Simulation summary

compound & theory & result \\
\hline
Ir(CH2CHCHCH2)Cp adsorbed on Ir(100) & rev-vdW-DF2 & change in zero-point vibrational energy (ZPVE) upon adsorption -0.08 eV; q$_{ads}$ (Bader) 0.15 e; Δφ on adsorption at 1.86 nm² per adsorbate -1.42 eV; top harmonic vibrational frequency of the adsorbed species 3113 cm^-1 \\
AlH$_{2}$I adsorbed on Al/Cu-terminated θ-CuAl$_{2}$(101) & rev-vdW-DF2 & change in zero-point vibrational energy (ZPVE) upon adsorption 0.05 eV; q$_{ads}$ (Bader) -0.47 e; Δφ on adsorption at 1.41 nm² per adsorbate 0.35 eV; top harmonic vibrational frequency of the adsorbed species 1452 cm^-1 \\
AlHCl$_{2}$ on the Al-terminated (100) surface of NiAl & rev-vdW-DF2 & change in zero-point vibrational energy (ZPVE) upon adsorption 0.01 eV; q$_{ads}$ (Bader) -1.33 e; Δφ on adsorption at 1.0 nm² per adsorbate 0.32 eV; top harmonic vibrational frequency of the adsorbed species 1874 cm^-1 \\